Simulation summary

amorphous phase of In-Ga-Zn-O with 2:3:1 cation stoichiometry, O atom (neighbours Ga at 1.85 Å (which has 4 O), In at 2.09 Å (5 O), In at 2.14 Å (4 O); 2.57 Å from the defect) at an O vacancy (charge +2; the missing O was bonded to 3 In; nearest metals In at 2.2 Å, In at 2.4 Å, In at 2.7 Å, Ga at 2.8 Å and Zn at 3.3 Å), broadening of 1 eV, energy axis shifted so the ZnO peak matches experiment; LAK with a full core hole on r²SCAN geometries (remark: not checked against measurements; a learned potential made the glass); peak absorption cross section at the oxygen K edge (1st peak out of 4) 1.03 Mb; σ_abs at O K-edge peak 2 of 4 0.81 Mb; O K-edge absorption cross section at the 3rd of 4 peaks 0.80 Mb; peak absorption cross section σ_peak at the oxygen K edge (4th peak out of 4) 0.58 Mb
a-InGaO (In:Ga = 1:5), O atom (bonded to 3 Ga; 2.67 Å from the defect) at an O vacancy (charge +2; the missing O was bonded to 3 Ga; nearest metals Ga at 2.1 Å, Ga at 2.5 Å, Ga at 2.8 Å, Ga at 3.1 Å and Ga at 3.2 Å); r²SCAN (remark: not checked against measurements; a learned potential made the glass; without the cell's charged background, about 0.2 eV higher per unit of positive charge; with the core hole its sign may differ); initial-state O 1s core-level binding energy shift relative to the O average in the defect-free film -0.14 eV; initial-state ΔBE(O 1s) vs. the same atom without the defect 0.37 eV
N on O's site near the interface of amorphous Al2O3 on amorphous InGaZn4O7, 6.4 Å into the amorphous InGaZn4O7 from interface 1, at a site bonded to 1 Ga + 1 In + 2 Zn; HSE06 (remark: one site in one model); integrated spin density in charge state +4 1 μ_B; distance from the N atom to its nearest bonded neighbor, O, in the +4 charge state 1.320 Å; IAO-based partial atomic charge on N at total charge +4 -0.02 e; largest atomic Hirshfeld spin population, on N, charge state +4 0.57 μ_B
bare NiAl(110) surface, ordered monolayer of the alkyne C20H38 (R-C≡CH → RCC* + ½ H2, R = octadecyl); optB88-vdW on rev-vdW-DF2 geometries (remark: this kind of calculation missed its lab check); coverage Γ with the lowest energy per adsorbed molecule (3.46 or 4.33) 4.33 molecules/nm²
bare GaP(110), recoil ejection of P from the surface, kick along the outward normal to the P atom, which has 4 P-Ga bonds to the surface and lies 2.13 Å below the highest atom, 1.25 nm² cell at 0 K, one trajectory after a recoil of 11.29 eV; r²SCAN molecular dynamics; upward displacement of the P atom at 65.72 fs 3.57 Å; upward displacement of the P atom at 77.92 fs 4.01 Å; upward displacement of the P atom at 96.17 fs 4.54 Å; upward displacement of the P atom at 115.81 fs 5.03 Å; upward displacement of the P atom at 135.89 fs 5.50 Å
gas-phase silylation reaction Ti(CH3)Cl3 + Si2Cl6 → Ti(SiCl3)Cl3 + SiCl3CH3; r²SCAN-D4//ωB97X-D3(BJ) (remark: not checked against measurements); ΔHr(T = 298 K) -16.4 kJ/mol
F/Si(100)-(2×1) with F-Si-Si-F dimers, etch step (*Si)2(*SiF)SiF → the surface without it + SiF2(g) (SiF2 leaving, with its neighbour's F; biaxially strained by -2%), cell area 1.14 nm²; r²SCAN+rVV10 (remark: its k-points omit Γ, so the gap may be too wide); highest occupied orbital energy of the initial slab on the absolute vacuum scale -6.60 eV; slab conduction band minimum (CBM) including surface states, relative to vacuum, before reaction -5.20 eV
low-density amorphous InGaZnO4 (5.53 g/cm³), O atom (of those within 4 Å) whose 1s level changes most at an O vacancy (charge +2); LAK with a full core hole on r²SCAN geometries (remark: such values missed their lab check; a learned potential made the glass; some sites include a lasting rearrangement of the glass); dispersion (1 s.d.) of oxygen K-edge X-ray absorption centroids across 33 sites 0.26 eV; center of gravity of the O K-edge absorption between 528 and 548 eV, averaged over the 3 sites with 1 Ga and 3 Zn nearest neighbors (1 eV broadening, calibrated against the experimental ZnO peak) 538.50 eV; center of gravity of the O K-edge absorption between 528 and 548 eV, averaged over the 5 sites with 2 In and 1 Ga nearest neighbors (1 eV broadening, calibrated against the experimental ZnO peak) 538.33 eV; O K-edge XAS centroid (528–548 eV, 1 eV broadening, calibrated to the measured ZnO peak, averaged over the 3 O sites bonded to 2 In, 1 Ga and 1 Zn) 538.10 eV; O K-edge XAS centroid (528–548 eV, 1 eV broadening, calibrated to the measured ZnO peak, averaged over the 4 O sites bonded to 1 In, 1 Ga and 1 Zn) 538.30 eV; O K-edge XAS centroid (528–548 eV, 1 eV broadening, calibrated to the measured ZnO peak, averaged over the 4 O sites bonded to 1 In, 1 Ga and 2 Zn) 538.34 eV
the reaction SiCH3* → CH3* + Si* on Al/Cu-terminated η2-CuAl(001) (axes b < c < a); RPBE//rev-vdW-DF2 (remark: not checked against measurements); energy change of the surface reaction, each species adsorbed on its own -0.07 eV
beta-silicon nitride, C_Si–C_Si, net spin moment: 1 μB for charge -1, 0 μB for charge -2, metastable defect configuration for charge -1; HISS (remark: one charge is never the lowest (negative U); such values missed their lab check); FWHM at 0 K of the luminescence from electron capture by a centre of charge -1 0.71 eV; full width at half maximum of the emission band at 0 K for hole capture at charge -2 0.67 eV
γ-InSe (R3m) with P on 3.12% of the Se sites (5.3×10²⁰ cm⁻³), bulk layered crystal, periodic array of neutral dopants, site beside 3 In (in its layer's lower half, along z), at the undoped r2SCAN+rVV10 lattice, site symmetry 3m, no spin-orbit coupling; HSE06 on r²SCAN+rVV10 geometries (remark: this method missed its lab check; another form is close in energy, and other methods may prefer it); optical mass for E ∥ c in the rigid-band model of the undoped crystal at matched hole density 0.240 mₑ; optical effective mass perpendicular to the c axis of the undoped host in the rigid-band approximation at the same hole concentration 1.33 mₑ
a-InGaO (In:Ga = 2:1), Ga atom (bonded to 4 O; 3.65 Å from the defect) at an O vacancy (charge 0; the missing O was bonded to 3 In; nearest metals In at 1.7 Å, In at 2.0 Å, In at 2.2 Å, In at 3.2 Å and In at 3.3 Å); r²SCAN (remark: not checked against measurements; a learned potential made the glass; with the core hole its sign may differ); initial-state Ga 1s core-level binding energy shift relative to the Ga average in the defect-free film -0.19 eV; initial-state ΔBE(Ga 1s) vs. the same atom without the defect 0.05 eV
In_4 cluster adsorbed on Pt(111), most stable flat-lying geometry; r²SCAN+rVV10 (remark: the program warned about an electronic state); minimum In-In interatomic distance in the cluster 3.24 Å; nearest-neighbour distance to surface Pt 2.66 Å; total Bader charge of the cluster 2.19 e; Hirshfeld net spin population N↑ − N↓ of the cluster 0.0 μ_B; cluster adhesion energy referenced to the unrelaxed gas-phase cluster in its supported shape (positive means bound) 12.64 eV
m-hafnium dioxide, Sc_Hf–F_O, most stable geometry for each charge state; DD-r²SCAN (remark: not checked against measurements); lowest eigenvalue of the elastic dipole tensor in charge state 0 (positive for lattice expansion) -2.5 eV; median of the three elastic dipole tensor eigenvalues for the defect with charge 0 (positive when the crystal tends to expand) 0.3 eV; largest eigenvalue of the defect force-dipole tensor at charge 0 (positive when the defect expands the lattice) 2.0 eV
monoclinic Hf0.5Zr0.5O2, space group P21/c, with Mg on 6.25% and W on 6.25% of cation sites, fully relaxed Hf14Zr14Mg2W2O64 supercell, one special quasi-random structure; PBEsol (remark: not checked against measurements); shortest pseudocubic lattice parameter 5.098 Å; median of the three pseudocubic lattice parameters 5.170 Å; longest pseudocubic lattice parameter 5.268 Å
orthorhombic Pmc2₁ MgZnO2 with Mo at 1.3×10²¹ cm⁻³ on 6.25% of Mg sites, ordered alloy, periodic array of neutral dopants, at the undoped r2SCAN lattice, site symmetry 1, no spin-orbit coupling; HSE06 on r²SCAN geometries (remark: not checked against measurements; another form is close in energy, and other methods may prefer it); mean energy of the second-lowest majority-spin Mo d level in the conduction band above the valence band edge 5.72 eV; second-lowest majority-spin Mo d resonant band minimum in the conduction band relative to the VBM 5.65 eV; E_top(second-lowest Mo d level, majority spin, in CB) − E_VBM 5.75 eV; filling of the second-lowest majority-channel Mo d resonance in the conduction band 0.0 %; second-lowest majority-spin Mo d conduction-band level weight on Mo 52 %